{"compound": "ZrSi2O6", "space_group": "C2/c", "system": "electrons", "method": "r²SCAN + SOC", "remark": "The electrons are so heavy that they may hop rather than move in bands, which the calculation assumes", "600 K Seebeck coefficient when doped to 1e+18 carriers per cubic centimeter [uV/K]": -820, "600 K Seebeck coefficient when doped to 1e+19 carriers per cubic centimeter [uV/K]": -621, "600 K Seebeck coefficient when doped to 1e+20 carriers per cubic centimeter [uV/K]": -423, "600 K Seebeck coefficient when doped to 1e+21 carriers per cubic centimeter [uV/K]": -223}
{"compound": "ZnBeS2", "space_group": "Cm", "system": "p-type transport", "method": "HSE06 + SOC", "600 K Seebeck coefficient when doped to 1e+18 carriers per cubic centimeter [uV/K]": 601, "600 K Seebeck coefficient when doped to 1e+19 carriers per cubic centimeter [uV/K]": 404, "600 K Seebeck coefficient when doped to 1e+20 carriers per cubic centimeter [uV/K]": 224, "600 K Seebeck coefficient when doped to 1e+21 carriers per cubic centimeter [uV/K]": 110}
{"compound": "K3Cu3As2", "space_group": "R-3m", "system": "holes", "method": "r²SCAN + SOC", "remark": "The undoped crystal's own electrons and holes change the coefficient by 10 μV/K or more up to 10¹⁸ per cm³ at 900 K, and the second set's often at heavier doping and lower temperature too. Those values hang on the gap, and on giving electrons and holes the same relaxation time. r2SCAN usually makes a gap too narrow. HSE06 gives these bands a gap of 2.04 eV", "600 K Seebeck coefficient when doped to 1e+18 carriers per cubic centimeter [uV/K]": 730, "600 K Seebeck coefficient when doped to 1e+19 carriers per cubic centimeter [uV/K]": 532, "600 K Seebeck coefficient when doped to 1e+20 carriers per cubic centimeter [uV/K]": 340, "600 K Seebeck coefficient when doped to 1e+21 carriers per cubic centimeter [uV/K]": 170}
{"compound": "BaBOF3", "space_group": "P2_1/c", "system": "p-type transport", "method": "HSE06 + SOC", "remark": "The holes are so heavy that they may hop rather than move in bands, which the calculation assumes", "600 K Seebeck coefficient when doped to 1e+18 carriers per cubic centimeter [uV/K]": 794, "600 K Seebeck coefficient when doped to 1e+19 carriers per cubic centimeter [uV/K]": 596, "600 K Seebeck coefficient when doped to 1e+20 carriers per cubic centimeter [uV/K]": 398, "600 K Seebeck coefficient when doped to 1e+21 carriers per cubic centimeter [uV/K]": 203}
{"compound": "Na3Mg(CO3)(PO4)", "space_group": "P21/m", "system": "electrons", "method": "HSE06 + SOC", "600 K Seebeck coefficient when doped to 1e+18 carriers per cubic centimeter [uV/K]": -518, "600 K Seebeck coefficient when doped to 1e+19 carriers per cubic centimeter [uV/K]": -321, "600 K Seebeck coefficient when doped to 1e+20 carriers per cubic centimeter [uV/K]": -142}
{"compound": "Bi2Sn3Se6", "space_group": "R-3m", "system": "p-type transport", "method": "HSE06 + SOC", "600 K Seebeck coefficient when doped to 1e+18 carriers per cubic centimeter [uV/K]": 125, "600 K Seebeck coefficient when doped to 1e+19 carriers per cubic centimeter [uV/K]": 165, "600 K Seebeck coefficient when doped to 1e+20 carriers per cubic centimeter [uV/K]": 207, "600 K Seebeck coefficient when doped to 1e+21 carriers per cubic centimeter [uV/K]": 64}
{"compound": "Tl2SiS3", "space_group": "P-1", "system": "p-type transport", "method": "HSE06 + SOC", "600 K Seebeck coefficient when doped to 1e+18 carriers per cubic centimeter [uV/K]": 671, "600 K Seebeck coefficient when doped to 1e+19 carriers per cubic centimeter [uV/K]": 472, "600 K Seebeck coefficient when doped to 1e+20 carriers per cubic centimeter [uV/K]": 276, "600 K Seebeck coefficient when doped to 1e+21 carriers per cubic centimeter [uV/K]": 99}
{"compound": "Sr3TeSe2", "space_group": "Immm", "system": "electron carriers", "method": "r²SCAN + SOC", "600 K Seebeck coefficient when doped to 1e+18 carriers per cubic centimeter [uV/K]": -578, "600 K Seebeck coefficient when doped to 1e+19 carriers per cubic centimeter [uV/K]": -381, "600 K Seebeck coefficient when doped to 1e+20 carriers per cubic centimeter [uV/K]": -192, "600 K Seebeck coefficient when doped to 1e+21 carriers per cubic centimeter [uV/K]": -58}
{"compound": "Bi2ZnO4", "space_group": "C2/m", "system": "p-type transport", "method": "r²SCAN + SOC", "600 K Seebeck coefficient when doped to 1e+18 carriers per cubic centimeter [uV/K]": 611, "600 K Seebeck coefficient when doped to 1e+19 carriers per cubic centimeter [uV/K]": 414, "600 K Seebeck coefficient when doped to 1e+20 carriers per cubic centimeter [uV/K]": 228, "600 K Seebeck coefficient when doped to 1e+21 carriers per cubic centimeter [uV/K]": 114}
{"compound": "Cd3O2S", "space_group": "Cc", "system": "p-type transport", "method": "HSE06 + SOC", "600 K Seebeck coefficient when doped to 1e+18 carriers per cubic centimeter [uV/K]": 677, "600 K Seebeck coefficient when doped to 1e+19 carriers per cubic centimeter [uV/K]": 479, "600 K Seebeck coefficient when doped to 1e+20 carriers per cubic centimeter [uV/K]": 289, "600 K Seebeck coefficient when doped to 1e+21 carriers per cubic centimeter [uV/K]": 139}
{"compound": "CaBi2O4", "space_group": "C2/m", "system": "p-type transport", "method": "r²SCAN + SOC", "600 K Seebeck coefficient when doped to 1e+18 carriers per cubic centimeter [uV/K]": 804, "600 K Seebeck coefficient when doped to 1e+19 carriers per cubic centimeter [uV/K]": 605, "600 K Seebeck coefficient when doped to 1e+20 carriers per cubic centimeter [uV/K]": 408, "600 K Seebeck coefficient when doped to 1e+21 carriers per cubic centimeter [uV/K]": 216}
{"compound": "LaInTe2", "space_group": "Amm2", "system": "p-type transport", "method": "r²SCAN + SOC", "remark": "The undoped crystal's own electrons and holes change the coefficient by 10 μV/K or more up to 10¹⁹ per cm³ at 600 K and up to 10²⁰ at 900 K, and the second set's often at heavier doping and lower temperature too. Those values, of which some even have their sign reversed, hang on the gap, and on giving electrons and holes the same relaxation time. r2SCAN usually makes a gap too narrow. HSE06 gives these bands a gap of 0.41 eV", "600 K Seebeck coefficient when doped to 1e+18 carriers per cubic centimeter [uV/K]": -32, "600 K Seebeck coefficient when doped to 1e+19 carriers per cubic centimeter [uV/K]": 248, "600 K Seebeck coefficient when doped to 1e+20 carriers per cubic centimeter [uV/K]": 138, "600 K Seebeck coefficient when doped to 1e+21 carriers per cubic centimeter [uV/K]": 63}